Simulation summary

formula & system & method & remark & result \\
\hline
isolated slab with 8 metal-atom layers built from bulk ferroelectric Pca21 Hf$_{0.5}$Zr$_{0.5}$O$_2$ in the (010) orientation & P$_s$ along c, interleaved Hf and Zr atomic layers, double-sided H$_2$O adsorption, 2 per side per 27 Å² cell & one-shot HSE06 on r2SCAN+rVV10 orbitals and geometries & not checked against measurements; sensitive to the arrangement of H; the k-mesh can miss a band edge & mean IE of the two faces 7.78 eV; mean of the top- and bottom-surface EAs 1.95 eV; theoretical band gap (counting any surface states) 5.83 eV \\
unsupported (001) nanosheet comprising 6 cationic layers of m-ZrO$_2$ (P21/c) & adsorbate density 4 H$_2$O/27 Å² on each face & one-shot HSE06 on r2SCAN+rVV10 orbitals and geometries & this method missed its lab check; some molecules are loosely bound and turn easily; sensitive to the arrangement of H; the k-mesh can miss a band edge & ionisation potential from the bulk valence band maximum averaged over the two faces 7.55 eV \\
a free-standing (100) film of 5 cation layers cut from polar orthorhombic (Pca21) HfO2 & polar axis c, bare & r2SCAN+rVV10 & the same calculation in HSE06 missed its lab check; the k-mesh can miss a band edge & ionisation potential from the bulk valence band maximum averaged over the two faces 8.02 eV \\